Computed values

Cs3F6Mn [P-1] | PBE+U | largest local spin magnetic moment μ_spin 3.830 μ_B
europium(II) oxide [Fm-3m], [111] axis strained uniaxially by -0.5% | PBE+U | largest local spin magnetic moment μ_spin 6.847 μ_B; vs lab value: unstrained EuO (rock salt, Fm-3m): ordered moment = 6.9 μB (for Eu)
Cr3Se4, sheet | HSE06 hybrid DFT (remark: doubtful: the cells may be in different spin or electronic states, so their differences needn't come from the stated change) | largest local spin magnetic moment μ_spin 3.715 μ_B
AgF4Ni [Cmmm] | r2SCAN meta-GGA | largest local spin magnetic moment μ_spin 1.341 μ_B
cubic rubidium hexafluoromanganate(IV), (111) in-plane biaxial strain of +0.8% | optB88-vdW+U | largest local spin magnetic moment μ_spin 2.904 μ_B
La4O19V6 [C2] | PBE+U | largest local spin magnetic moment μ_spin 0.970 μ_B
EuS [Fm-3m] | PBEsol+U | largest local spin magnetic moment μ_spin 6.816 μ_B
Ge2Mg3NiO8 [P-3m1] | r2SCAN meta-GGA | largest local spin magnetic moment μ_spin 1.740 μ_B